DFT results

Cr2O3F (Pmn21, #31) by r2SCAN → bulk modulus 208 GPa